monoclinic Al7BN8 in Cm, No. 8, phosphorus at the nitrogen position, ordered alloy, Wyckoff position 2a, neighbors: 1 B + 3 Al, mean distance 1.83 Å, optimal growth conditions for incorporation on this site, element-referenced chemical potentials P: 0 eV, N: -1.76 eV by r2SCAN with HSE06 band edges (remark: the host itself is unstable; the chemical potentials are unsure; an unsure finite-size correction; not checked against measurements) → formation energy at the VBM for charge state +5 -3.29 eV, formation energy at the VBM for charge state +4 -2.49 eV, formation energy at the VBM for charge state +3 -0.68 eV
InAlP2 in P-4m2, Gd on In's site, in the growth that favours it most, with chemical potentials relative to the elements of -3.63 eV for Gd and -0.69 eV for In by r2SCAN with HSE06 band edges (remark: the guest's 4f shell is frozen; not checked against measurements) → formation energy at the VBM for charge state 0 1.95 eV, formation energy (EF = Eg/2) 1.95 eV
argutite (GeO2), potassium at the germanium position, at the chemical-potential limit giving the lowest formation energy, Δμ(K) = -3.05 eV, Δμ(Ge) = -3.25 eV (elemental references) by r2SCAN with HSE06 band edges (remark: not converged with the cell's size; not checked against measurements) → formation energy at the VBM for charge state -3 15.70 eV